First-principles data

Compound & System & Theory & Remark & Ionization potential [eV] \\
\hline
indium monoselenide & sheet, +0.8% uniaxial strain along the shortest lattice vector & r²SCAN & - & 6.2 \\
ordered GaSe$_{0.5}$S$_{0.5}$ & sheet & PBEsol & doubtful & 5.9 \\
antimony sulfide & sheet, -0.8% uniaxial strain along the shortest lattice vector & PBEsol+D3 & - & 5.5 \\
AgAs$_{2}$BiSe$_{6}$ & sheet, lattice parameters set to AgP$_{2}$BiSe$_{6}$ values & PBEsol & doubtful & 5.6 \\